## hydroxylated monoclinic ZrO<sub>2</sub>(-111) with 4.5 bridging OH/nm², reaction O-H* + SiMe3(NMe2) → O-SiMe3* + HNMe2 (first ligand exchange), 1.33 nm² cell
RPBE//r2SCAN+rVV10 results
remark: r2SCAN+rVV10 missed its lab check on barriers
activation barrier (from the adsorbed state): 1.11 eV
transition-state energy (relative to the separated reactants): 1.31 eV
reverse barrier (from the adsorbed products): 1.37 eV
overall barrier (largest rise from any state to a later one, desorption included): 1.45 eV

## the reaction SiHF2* → SiHF* + F* on W(110)
rev-vdW-DF2 results
remark: not checked against measurements
reaction energy (each species adsorbed separately): -0.08 eV